First-principles data

MgGa2S4 (magnesium thiogallate) (#82) / r2SCANh / calculated electronic band gap 4.0 eV
As2O3 (arsenic(III) oxide) (#33) / HSE06+D3 / calculated electronic band gap 5.1 eV; vs measured: As2O3 (phase not stated): band gap = 4.0 eV
Sc3O5 (#14) / DFT (r2SCAN) / calculated electronic band gap 0.4 eV
Cs2BeCl4 (Pnma) / r2SCAN0 / calculated electronic band gap 8.0 eV
Mg2Ga2S5 (#164) / r2SCAN+rVV10 / calculated electronic band gap 1.8 eV
FeSn4 (P4/mmm) / DFT (r2SCAN) / calculated electronic band gap 0.0 eV
BaHfSe3 (#62) / r2SCANh / calculated electronic band gap 1.7 eV
V2Ni (#129) / DFT (r2SCAN) / calculated electronic band gap 0.0 eV